Simulation summary

HfTi3NbN5 (space group R3m) was studied in r2SCAN, where its calculated density equals 7.91 g/cc, its ΔE vs. competing phases equals 66 meV atom⁻¹, its atomization energy per atom equals 6.83 eV atom⁻¹ and its electronic DOS g(EF) equals 0.40 per eV per atom.